Computed values

formula, case, functional, kinetic energy of the molybdenum atom's motion normal to the surface at 15.13 fs into the trajectory [eV], kinetic energy of the molybdenum atom's motion normal to the surface at 31.7 fs into the trajectory [eV], kinetic energy of the molybdenum atom's motion normal to the surface at 47.5 fs into the trajectory [eV], kinetic energy of the molybdenum atom's motion normal to the surface at 69.68 fs into the trajectory [eV], kinetic energy of the molybdenum atom's motion normal to the surface at 95.03 fs into the trajectory [eV], kinetic energy of the molybdenum atom's motion normal to the surface at 124.76 fs into the trajectory [eV]
(100)-oriented molybdenum with 2.5 × 10¹⁴ sulfur atoms/cm² added to its bare surface, "recoil ejection of Mo from the surface, θ = 0° kick along the outward normal to Mo, 7.046 eV, anchored by 9 Mo-Mo and 1 Mo-S bonds, 0.98 Å below the highest atom, 0.79 nm² cell, 0 K, single trajectory", r2SCAN molecular dynamics, 5.85, 4.45, 3.37, 2.31, 1.55, 1.04